Simulation summary

formula  symmetry  method  result
tetragonal AuFrH₃  I4/mmm, tetragonal  r²SCAN  mean Bader charge (Fr) 0.85 e; mean Bader charge (Au) -0.09 e; mean Bader charge (H) -0.25 e
Ta2Pd  P4/nmm  r²SCAN  mean Bader charge (Ta) 0.41 e; mean Bader charge (Pd) -0.83 e
monoclinic InBi₃S₆  P2₁/m, monoclinic  r2SCAN+rVV10  mean Bader charge (Bi) 1.33 e; mean Bader charge (In) 1.42 e; mean Bader charge (S) -0.90 e
orthorhombic In₄ZnBa₃  Pmmn, orthorhombic  r²SCAN  mean Bader charge (Ba) 1.18 e; mean Bader charge (Zn) -0.49 e; mean Bader charge (In) -0.77 e